DFT results

Formula & Symmetry & System & Functional & Elastic shear modulus [GPa] & E-modulus [GPa] \\
\hline
K2Cu2Te5 & Cmcm & - & r2SCAN+rVV10 & 17 & 42 \\
Cd2MgTe3 & Cmc21, orthorhombic & - & r²SCAN & 13 & 36 \\
Ni2IO6 & Pnnm, orthorhombic & - & r2SCAN+U & 65 & 167 \\
HgLa3O & Imma, orthorhombic & - & r²SCAN & 27 & 72 \\
AgPd2 & Immm, orthorhombic & - & r²SCAN & 51 & 138 \\
silicon ditelluride & P-3m1, trigonal & - & DFT-LDA & 11 & 30 \\
Cu2CaO4 & I41/a, tetragonal & - & r2SCAN+U+rVV10 & 60 & 156 \\
X1-erbium monosilicate & - & - & r²SCAN & 60 & 160 \\
SnLi4Se4 & Pnma, orthorhombic & - & r2SCAN+rVV10 & 13 & 34 \\
calcium pyrovanadate & P-1, triclinic & - & r2SCAN+rVV10 & 43 & 108 \\
WTa2 & I4/mmm, tetragonal & spin polarisation off & r²SCAN & 63 & 174 \\
zinc tetracyanoborate & P-3m1, trigonal & - & r2SCAN+rVV10 & 8 & 22 \\